DFT results

An oxygen divacancy (VO–VO) in Si2N2O (Cmc21) (charge -1, spin 1/2, about Cs symmetry, nucleus: N with 3 Si at 1.72 to 1.80 Å, 4.36 Å from the atom with the most spin, mean of 2 alike) was studied in PBEsol on HSE06 geometries, where its isotropic ¹⁴N hyperfine coupling a equals 18.1 MHz, its axial ¹⁴N hyperfine coupling b (A∥ = a + 2b) equals 0.85 MHz, its quadrupole coupling eQVzz/h of ¹⁴N equals -2.10 MHz and its net spin on the atom (in its Voronoi cell) equals 0.025 electrons.
A pair made of hydrogen in an interstitial position and a carbon-on-nitrogen substitution (H(i)–C(N)) in w-AlN (charge +1, spin 1/2, about Cs symmetry, nucleus: N with 4 Al at 1.85 to 1.92 Å, 3.09 Å from the atom with the most spin, mean of 2 alike) was studied in DD-PBE0 on HSE06 geometries, where its isotropic ¹⁴N hyperfine coupling a equals 3.34 MHz, its axial ¹⁴N hyperfine coupling b (A∥ = a + 2b) equals 2.52 MHz, its quadrupole coupling eQVzz/h of ¹⁴N equals 0.26 MHz and its net spin on the atom (in its Voronoi cell) equals 0.044 electrons.
A pair made of a silicon vacancy and a germanium-on-silicon substitution (VSi–GeSi) in beta-Si3N4 (P63/m) (charge -1, spin 1/2, about C1 symmetry, nucleus: N with 1 N at 1.48 Å, 1 Si at 1.76 Å and 1 Ge at 1.80 Å, part of the defect, 4.04 Å from the atom with the most spin) was studied in DD-PBE0 on HSE06 geometries, where its isotropic ¹⁴N hyperfine coupling a equals -0.23 MHz, its axial ¹⁴N hyperfine coupling b (A∥ = a + 2b) equals 0.09 MHz and its net spin on the atom (in its Voronoi cell) equals 0.000 electrons.
Within DD-PBE0 on HSE06 geometries, a pair made of a substitutional nitrogen atom and a substitutional gold atom (NSi–AuSi) in diamond cubic Si (Fd-3m) (charge -1, spin 1/2, about Cs symmetry, nucleus: N with 3 Si at 1.84 Å, part of the defect, 3.07 Å from the atom with the most spin) is found to have an isotropic ¹⁴N hyperfine coupling a of 0.30 MHz, an axial ¹⁴N hyperfine coupling b (A∥ = a + 2b) of 0.32 MHz, a quadrupole coupling eQVzz/h of ¹⁴N of -3.09 MHz and a net spin on the atom (in its Voronoi cell) of 0.007 electrons.
A pair made of hydrogen in an interstitial position and a nitrogen vacancy (H(i)–V(N)) in wurtzite GaN (charge +1, spin 1/2, about Cs symmetry, nucleus: N with 4 Ga at 1.90 to 1.96 Å, 3.89 Å from the atom with the most spin, mean of 2 alike) was studied in HSE (remark: this charge is never the stable one), where its isotropic ¹⁴N hyperfine coupling a equals 3.49 MHz, its axial ¹⁴N hyperfine coupling b (A∥ = a + 2b) equals 0.34 MHz, its quadrupole coupling eQVzz/h of ¹⁴N equals 0.23 MHz, its field-gradient asymmetry η equals 0.37, its net spin on the atom (in its Voronoi cell) equals 0.006 electrons and its net s spin on the atom (in its PAW sphere) equals 0.001 electrons.
Within DD-PBE0 on HSE06 geometries, a pair made of hydrogen in an interstitial position and a nitrogen vacancy (H(i)–V(N)) in hexagonal BN (at the measured lattice, charge +1, spin 1/2, about Cs symmetry, nucleus: N with 3 B at 1.42 to 1.45 Å, 3.04 Å from the atom with the most spin, mean of 2 alike) (remark: this charge is never the stable one) is found to have an isotropic ¹⁴N hyperfine coupling a of 2.54 MHz, an axial ¹⁴N hyperfine coupling b (A∥ = a + 2b) of 0.96 MHz, a quadrupole coupling eQVzz/h of ¹⁴N of -0.40 MHz and a net spin on the atom (in its Voronoi cell) of 0.015 electrons.
Within DD-PBE0 on HSE06 geometries, a pair made of fluorine in an interstitial position and a nitrogen-on-oxygen substitution (F(i)–N(O)) in alpha-quartz SiO2 (charge +1, spin 1/2, about C1 symmetry, nucleus: N with 1 F at 1.33 Å and 2 Si at 1.84 to 1.85 Å, part of the defect and with the most spin) is found to have an isotropic ¹⁴N hyperfine coupling a of 45.9 MHz, an axial ¹⁴N hyperfine coupling b (A∥ = a + 2b) of 44.5 MHz and a net spin on the atom (in its Voronoi cell) of 0.822 electrons.
Within HSE, a pair made of a nitrogen-on-oxygen substitution and a lithium-on-zinc substitution (NO–LiZn) in ZnGaInO4 (P2/m) (Ga and Zn ordered in rows, charge -1, spin 1/2, on the O site with 2 Ga and 2 Zn at a mean 2.03 Å, about Cs symmetry, nucleus: N with 2 Ga at 1.90 Å and 1 Zn at 1.96 Å, part of the defect and with the most spin) is found to have an isotropic ¹⁴N hyperfine coupling a of 33.4 MHz, an axial ¹⁴N hyperfine coupling b (A∥ = a + 2b) of 40.8 MHz, a quadrupole coupling eQVzz/h of ¹⁴N of 4.35 MHz, a field-gradient asymmetry η of 0.26, a net spin on the atom (in its Voronoi cell) of 0.881 electrons and a net s spin on the atom (in its PAW sphere) of 0.023 electrons.